First-principles data

[PBEsol on r2SCAN geometries] initially bare cubic TaN(100), then modified (N replaced by O: 5.2 per nm²), recoil ejection of N from the surface, kick along the outward normal to the N atom, which has 4 N-Ta bonds to the surface and lies 2.38 Å below the highest atom, 0.77 nm² cell at 0 K (remark: not checked against measurements): frozen-atom removal energy (to take neutral N far away with every atom frozen) = 9.30 eV
[HSE06 on r2SCAN geometries] indium gallium oxide (amorphous, 2 In per 1 Ga), O atom (bonded to 3 In and 1 Ga at 1.95 to 2.30 Å), defect-free, quenched sample 4 (remark: such values missed their lab check; a learned potential made the glass): quadrupole coupling C_Q of ¹⁷O = 2.86 MHz
[HSE06 on r2SCAN geometries] indium zinc oxide (amorphous, 1 In per 2 Zn), O atom (bonded to 2 In and 2 Zn at 1.90 to 2.17 Å), defect-free, quenched sample 4 (remark: such values missed their lab check; a learned potential made the glass): quadrupole coupling C_Q of ¹⁷O = -2.17 MHz
[r2SCAN+rVV10] clean Si(001)-(2×1) surface, neutral C atom on Si's site, 2.36 nm² cell (remark: this method missed its lab check): segregation energy from the ninth atomic layer to the second atomic layer (negative if favourable) = -0.29 eV
[r2SCAN ΔSCF on r2SCAN+rVV10 geometries] bare Co(0001), surface Co atom (bonded to 9 Co, and to Cl and W of the adsorbate; level with the adsorbate-free surface's top heavy atom; one of 3 alike) beside the adsorbed product of the step WCl5 → WCl4* + Cl*, coverage 1.19 per nm² (remark: its lab check passed, but had no case like this; the program warned about the relaxation's electronic state; its calibration, in a metal, may not carry over; the product may have lower forms; about the mean of a spin-split line): core-level Co 2p3/2 binding energy (from the Fermi level, calibrated to one measured line) = 778.30 eV
[r2SCAN] glassy In2O3, In atom (bonded to 5 O; 3.37 Å from the defect) at an O vacancy holding one H (charge +1; as H on metal; the missing O was bonded to 4 In; nearest metals In at 1.9 Å, In at 2.2 Å, In at 2.2 Å, In at 2.7 Å and In at 3.4 Å) (remark: not checked against measurements; a learned potential made the glass; without the cell's charged background, about 0.2 eV higher per unit of positive charge; with the core hole its sign may differ): initial-state In 1s binding-energy shift (relative to its element's mean in the defect-free film) = 0.39 eV, initial-state In 1s binding-energy shift (relative to the same atom without the defect) = 0.13 eV
[rev-vdW-DF2] dissociation of adsorbed HCOOH to adsorbed HCO and OH on the Mo(321) surface with C6H6 preadsorbed at a coverage of 1.2 nm⁻², 1.67 nm² cell (remark: this method missed its lab check on clean surfaces' barriers; any barrier to entering the layer is left out): energy of the transition state relative to the gas-phase reactant = -1.58 eV
[r2SCAN+rVV10] amorphous Al2O3 surface at a coverage of 7.2 OH per nm², C atom (bonded to 3 H and N; one of 10 alike) of intact adsorbed Ta(NMe2)5, coverage 0.45 per nm² (remark: one small patch, and a learned potential made the glass; the surface is metastable, as it has a lower form; partly dissociated, with a bond stretched by over 18%; at best metastable, as a reacted form is lower; a bond of the surface opens): shortest bond length C-H = 1.09 Å, longest bond length C-H = 1.10 Å, bond length C-N = 1.45 Å, height above the adsorbate-free surface's top heavy atom = 1.4 Å
[r2SCAN+rVV10] hydroxylated wurtzite ZnO(0001), with 5.6 bridging OH per nm², Cl atom (bonded to Zn of the surface) of reacted Si2Cl6 (split into Cl5Si2 (on O) and Cl (on Zn)), coverage 0.92 per nm² (remark: the slab has an unscreened polarization field; other products may be lower): bond length Cl-Zn (to the surface) = 2.40 Å, height above the adsorbate-free surface's top heavy atom = 0.6 Å
[HISS] anatase O2Ti [I41/amd], Zn dopant on a Ti site, net spin 1 μB at charge +1 and 0 μB at charge 0 (remark: the same atoms are lower as another defect; such values missed their lab check): emission width at 0 K (electron capture at charge +1) = 0.65 eV
[optB88-vdW//rev-vdW-DF2] reaction HCl* → Cl* + H* on Ru/Si-terminated CsCl-type RuSi(110) precovered with 8.2 Cl per nm², 0.97 nm² cell (remark: the same calculation in rev-vdW-DF2 missed its lab check on clean surfaces' barriers; the surface itself rearranges; the layer rearranges into a higher form than its reference, and a lower one may exist; the layer rearranges into a lower form than its reference; the layer has a lower arrangement that the search missed; the search may have missed a lower arrangement of the layer): reverse activation barrier from the separately adsorbed products = 0.19 eV
[r2SCAN ΔSCF on r2SCAN+rVV10 geometries] hexagonal La2O3 with a bare (0001) surface, C atom (bonded to H and 2 C; one of 3 alike) of intact adsorbed aniline, coverage 0.83 per nm² (remark: not checked against measurements): initial-state part of the C 1s shift (relative to C bonded to H and 2 C in gaseous aniline, a mean over 3 such atoms) = 0.89 eV
[DD-RSH-CAM] cubic O3Sc2 [Ia-3], interstitial Co atom (remark: a lower state may be missing; a charge may not be stable; this method missed its lab check): lowest stable charge = -3 e
[PBEsol on r2SCAN geometries] interstitial Mg atom in borosilicate glass with a B:Si ratio of 4:15, mean over cells' lowest sites (remark: not checked against measurements; the glass is a bond-switching model): transition level above valence band (+2/0) = 3.07 eV
[optB88-vdW//rev-vdW-DF2] reaction AlI3* → AlI2* + I* on Al-terminated γ-TiAl(110) precovered with 17.5 Al per nm², 1.37 nm² cell (remark: the same calculation in rev-vdW-DF2 missed its lab check on clean surfaces' barriers; the clean surface's value is doubtful): energy of the transition state less that on the clean surface, both relative to the gas = 0.60 eV
[ωB97M-V/C-PCM//B3LYP-D4] the aqueous cleavage of the In-As bond of In(OH)2(H2O)-AsH2 (a cluster model of InAs) by HF2⁻, 3 further explicit waters, etchant at 1 mol/L, a path on which the metal first binds the new group (remark: this method missed its lab check; the vibrations don't confirm a saddle; includes the metal's uptake of water; the metal may hold too few waters): Gibbs energy of the fourth transition state relative to the separated reactants (In-As breaks, 25 °C) = 4.2 kJ/mol
[HSE06 ΔSCF on r2SCAN+rVV10 geometries] α-cristobalite SiO2(101) slab with single (Q3) silanols at a coverage of 4.9 nm⁻², F atom (in a molecule with no bond to the surface; bonded to Br) of intact adsorbed BrF3, coverage 0.61 per nm² (remark: not checked against measurements; less sure, as electrons probably drifted into a level that the hole pulls down): core-level F 1s binding-energy shift (relative to F bonded to Br in gaseous BrF3, 1.74 Å from its heavy neighbour) = -1.66 eV
[r2SCAN+rVV10] GaN(0001), with NH2 on three in four of the top Ga atoms and NH3 on the rest, after adsorbing 1.9 HF per nm², reaction HF(g) → HF(surface, split or whole), 1.05 nm² cell (remark: not checked against measurements; the polar slab has an unscreened field): mean reaction energy (from zero up to this coverage) = -1.53 eV, mean reaction energy (from 1.0 per nm² up to this coverage) = -1.43 eV
[r2SCAN+rVV10//rev-vdW-DF2] reaction Ir(hfac)(CO)2* + O* → Ir(hfac)(CO)* + CO2* on Ir(211), hfac: hexafluoroacetylacetonate (remark: this method puts whole depositions too far uphill): reaction energy (each species adsorbed separately) = 0.53 eV
[ωB97M-V/SMD//B3LYP-D4] the aqueous cleavage of the Ge-Si bond of Ge(SiH3)(OH)2-SiH3 (a cluster model of SiGe) by HF, 2 further explicit waters, etchant at 1 mol/L, direct path with no adduct (remark: this method missed its lab check): electronic energy of the reactant complex relative to the separated reactants = -35.8 kJ/mol, electronic energy of the first transition state relative to the separated reactants (Ge-F forms, Ge-Si breaks and 2 H transfers) = 106.4 kJ/mol, electronic energy of the intermediate relative to the separated reactants (with the bond broken and a new group on the center) = 102.7 kJ/mol, electronic energy of the second transition state relative to the separated reactants (2 H transfers) = 105.5 kJ/mol, electronic energy of the product complex relative to the separated reactants = -68.7 kJ/mol
[binary-encounter-Bethe (BEB) theory on G0W0 levels//ωB97X-D3(BJ)] gaseous Si(NEt2)2, name: bis(diethylamido)silicon (remark: not checked against measurements): electron-impact ionization rate coefficient (Maxwellian electrons, kT = 2 eV) = 1.2e-15 m³/s, electron-impact ionization rate coefficient (Maxwellian electrons, kT = 3 eV) = 8.2e-15 m³/s, electron-impact ionization rate coefficient (Maxwellian electrons, kT = 5 eV) = 4.8e-14 m³/s, electron-impact ionization rate coefficient (Maxwellian electrons, kT = 10 eV) = 2.3e-13 m³/s
[PBEsol] single Cu adatom on 1 ML pseudomorphic Co/Rh(111) (remark: the added element's arrangement is assumed): distance to the nearest Co atom (at its lowest site) = 2.34 Å, height above the clean surface's outermost atom (at its lowest site) = 1.58 Å, Bader charge (at its lowest site) = -0.08 e, magnitude of its Hirshfeld spin moment (at its lowest site) = 0.13 μB, energy in the hcp hollow less that in the fcc hollow = -0.019 eV
[DD-r2SCAN] diamond (C), S-vacancy complex (S_C–V_C), in its lowest form at each charge: relaxation volume (charge -2, Fermi level at the valence band top) = 4.5 Å³, relaxation volume (charge -2, Fermi level at the conduction band bottom) = 2.8 Å³, slope of the formation energy with tensile biaxial strain in the (001) plane (charge -2, Fermi level at the valence band top) = -235 meV/%, slope of the formation energy with tensile strain under uniaxial stress along [110] (charge -2, Fermi level at the valence band top, minimum over orientations) = -204 meV/%, slope of the formation energy with tensile strain under uniaxial stress along [110] (charge -2, Fermi level at the valence band top, maximum over orientations) = -29 meV/%
[RPBE//r2SCAN+rVV10] (001)-oriented silicon strained −3.0% in plane, with its 2×1 surface capped by hydrogen, neutral Bi atom on Si's site, 2.22 nm² cell (remark: r2SCAN+rVV10 missed its lab check; a state is metallic, and so sensitive to the k-mesh): segregation energy from the ninth atomic layer to the second atomic layer (negative if favourable) = -0.18 eV, segregation energy from the ninth atomic layer to the third atomic layer (between the dimer rows) (negative if favourable) = -0.10 eV, segregation energy from the ninth atomic layer to the third atomic layer (under a dimer row) (negative if favourable) = 0.04 eV, segregation energy from the ninth atomic layer to the fourth atomic layer (between the dimer rows) (negative if favourable) = -0.14 eV, segregation energy from the ninth atomic layer to the fourth atomic layer (under a dimer row) (negative if favourable) = 0.16 eV, segregation energy from the ninth atomic layer to the sixth atomic layer (negative if favourable) = 0 eV